Computed values

[r²SCAN+rVV10] SrZnBi2 (space group I4/mmm): ΔHf = -0.5 eV atom⁻¹